Calculations on the (100) surface of ordered CdS0.2Se0.8 [I-4, #82] (4.8 Å thick) with HSE yield a surface energy of 0.51 J/m2.
With GGA-PBEsol, we obtain for RhAg8 [I4/mmm, #139] a lowest optical phonon at the zone centre (negative if imaginary) of 98.64 cm⁻¹.